{"formula": "MgMn4P2", "sg": "Cmmm", "xc": "DFT (r2SCAN)", "real part of the relative permittivity at 633 nm": 6.2, "Im(ε) at 633 nm": 20}
{"formula": "TaVMoRu", "sg": "P4mm, tetragonal", "xc": "DFT (r2SCAN)", "(ρλ)_max (worst transport axis) [×10⁻¹⁶ Ω m²]": 17.0}
{"formula": "Th2Cu", "sg": "I4/mcm, tetragonal", "xc": "DFT (r2SCAN)", "remark": "metallic, and in good metals electrons carry most of the heat", "B/G ratio": 2.46, "longitudinal speed of sound [km s⁻¹]": 3.18, "transverse sound velocity [km s⁻¹]": 1.63, "mean sound velocity vm [km s⁻¹]": 1.83, "Debye temperature θD [K]": 185, "minimum lattice contribution to the thermal conductivity [W m⁻¹ K⁻¹]": 0.41}
{"formula": "Na2TlInO4", "sg": "P2/m", "xc": "DFT (r2SCAN)", "r²SCAN bandgap excluding SOC [eV]": 1.57}
{"formula": "La2RuIr3As4", "sg": "P-4m2", "xc": "DFT (r2SCAN)", "mean atoms-in-molecules (AIM) basin volume for La [Å³]": 20.2, "mean atoms-in-molecules (AIM) basin volume for Ru [Å³]": 18.2, "mean atoms-in-molecules (AIM) basin volume for Ir [Å³]": 20.6, "mean atoms-in-molecules (AIM) basin volume for As [Å³]": 16.4}
{"formula": "Hf2N2S", "sg": "Immm, orthorhombic", "xc": "hybrid DFT (HSE06)", "computed min. direct gap [eV]": 3.20, "computed energy gap including spin-orbit interaction [eV]": 3.20, "computed minimum direct band gap with spin-orbit coupling [eV]": 3.20}
{"formula": "Hf3Ni2RhAl3", "sg": "P-62m, hexagonal", "xc": "DFT (r2SCAN)", "average interband dielectric loss factor ε″ over the 800–2500 nm band": 26}
{"formula": "Na3Ti2O2(PO4)2F", "sg": "Fmm2, orthorhombic", "xc": "hybrid DFT (HSE06)", "computed min. direct gap [eV]": 5.66, "computed energy gap including spin-orbit interaction [eV]": 5.27}